Computed values

r2SCAN predicts that monoclinic Ag1 O8 Ta3 (No. 14) has a density of 8.64 g/cm³, an energy above competing phases of 14 meV/atom and a cohesive energy of 6.85 eV/atom.